aqueous [RuO3(C2H5NO2)(H2O)] (trigonal bipyramidal, triplet, ligand bound by 1 amine N, protonated at carboxyl O; ligand, in any protonation state: glycinate) was studied in B3LYP-D4/C-PCM with no outer waters, where its Ru–N(amine) distance equals 2.088 Å, its length of the terminal Ru–oxo bond equals 1.743 Å and its Ru–O distance to the aqua ligand equals 2.183 Å.